Calculated properties

compound & symmetry & method & remark & net magnetic moment [μB/atom] \\
\hline
Ag16MnGe7O24 & No. 1 & HSE06 hybrid DFT & the magnetic order is undecided & 0.06 \\